DFT results

With DFT-PBEsol, we obtain for ordered BaSrTiTe1.5Se2.5 in P1 (remark: doubtful: the cell and its end members may not have kept one structure) a BaSrTiSe4–BaSrTiTe4 mixing energy (P21/m endmembers as reference) of 15.95 meV per atom.

With PET-OMat-S (machine-learned potential), we obtain for ordered BaSrTiTe3.5Se0.5 in P1 (remark: doubtful: the cell and its end members may not have kept one structure) a BaSrTiSe4–BaSrTiTe4 mixing energy (P21/m endmembers as reference) of -2.616 meV per atom.